First-principles data

* AlGa$_2$Ru$_3$ (space group Cmmm), (100) face, 4.2 Å slab: AM05 work function 4.4 eV
* Sc$_6$N$_5$ (space group C2/m), (110) face, 9.1 Å slab: r²SCAN work function 3.1 eV
* Zn$_2$RhIr$_2$Y$_3$Mg (space group Amm2), (010) face, 18.5 Å slab: HSE work function 2.9 eV
* CuTiZr$_2$ (space group P4/mmm), (110) face, 10.8 Å slab: GGA-PBEsol work function 3.9 eV
* AlCu$_2$, (001) film, ≈11 Å thick, Al → In substitution at the outermost Al sites: HSE work function 4.2 eV
* Zn$_2$V$_3$N (space group P4$_1$32), (001) face, 9.7 Å slab: r²SCAN work function 4.1 eV
* In$_2$ZnAg$_4$ (space group C2/m), (100) face, 11.6 Å slab: GGA-PBEsol work function 4.0 eV
* Sn$_6$GaBa$_2$ (space group Fm$\bar{3}$m), (110) face, 14.4 Å slab: HSEsol work function 3.4 eV
* ZnTi$_6$As$_2$ (space group P$\bar{6}$2m), (10$\bar{1}$0) face, 17.8 Å slab: r2SCAN+D3(BJ) work function 3.9 eV
* Ag$_8$Ni (space group I4/mmm), (110) face, 18.0 Å slab: r²SCAN work function 4.3 eV
* Ru$_2$BaAs$_2$, (101) film, roughly 8 angstroms thick, using the ordered phase's crystallographic axes, outermost arsenic atoms replaced by antimony: GGA-PBEsol work function 4.4 eV
* Co2Pt3Ni4 (space group C2/m), (100) surface, 10.4 Å film: HISS work function 4.3 eV
* Ir$_2$WTi$_3$, (110) film, ~9 Å slab cut parallel to {110} of the cubic parent structure, with Ni occupying the outermost Ir sites: HSE03 work function 4.3 eV
* Co$_2$La$_2$Mg (space group Immm), (010) face, 11.4 Å slab: AM05 work function 2.6 eV
* IrZrBa (space group P4/nmm), (100) face, 9.3 Å slab: HSE work function 2.6 eV
* Mo$_6$Nb (space group R$\bar{3}$), (10$\bar{1}$0) face, 3.4 Å slab: HSE12s work function 4.4 eV
* YLa$_4$Se$_5$ (space group I4/mmm), (110) face, 6.0 Å slab: r2SCAN+rVV10 work function 2.7 eV
* SnY$_2$N (space group R$\bar{3}$m), (11$\bar{2}$0) face, 5.2 Å slab: DFT-LDA work function 3.0 eV
* CoRuZrSc (space group F$\bar{4}$3m), (110) face, 8.9 Å slab: BEEF-vdW work function 4.2 eV
* MoV$_6$ (space group C2/m), (100) face, 13.3 Å slab: GGA-PBEsol work function 4.1 eV
* In$_4$CuPt$_2$ (space group R$\bar{3}$m), (10$\bar{1}$1) face, 3.7 Å slab: GGA-PBEsol work function 4.0 eV
* ZnIrSr$_2$ (space group R3m), (11$\bar{2}$0) face, 15.1 Å slab: vdW-DF work function 2.0 eV
* Ta$_2$Zr$_3$C$_5$ (space group C2/m), (100) face, 4.7 Å slab: TM work function 4.7 eV
* BaIn3Bi2 (space group C2/m), (110) surface, 10.6 Å film: v2-sregTM work function 3.5 eV